First-principles data

The (110) facet of L10 MnGa (11.5 Å thick) was studied in GGA-PBE, where its density of states within about 0.2 eV of the Fermi energy equals 0.655 states/eV per atom, its DOS spin polarization near EF equals -18.71 % and its largest single-site spin moment (m_max) equals 3.268 μB.
ScGe2SbTe5 (space group P3m1) was studied in DFT-LDA, where its ΔEf equals -0.41 eV/atom.
Within PBE+D3(BJ), neutral antisite Ta on the Sn sublattice (TaSn) in TaSnS4 (space group P2/m) (24-site supercell) is found to have a mean outward relaxation of the nearest neighbours around the defect of -0.144 angstrom and a maximum atomic displacement in the host lattice of 0.176 angstrom.
The (001) facet of rock-salt TiN (space group Fm-3m) (14.7 Å thick) was studied in GGA-PBE, where its density of states within about 0.2 eV of the Fermi energy equals 0.443 states/eV per atom.